Task: estimate the HSE06+D3 result for monoclinic In3Al3SeSTe4 (space group Cm).
Answer: energy of mixing from In3Al3S2Te4 and In3Al3Se2Te4 in the Cm structure 0.386 meV/atom